formula, case, theory, remark, reaction barrier referenced to the separately adsorbed reactants [eV]
reaction Ru(cymene)* + O* → Ru(cyclo[C(CH(CH2)(CH3))CHCHC(CH3)CHCH])* + OH* on Ru(10-15), cymene: p-cymene, rev-vdW-DF2, this method missed its lab check, 1.54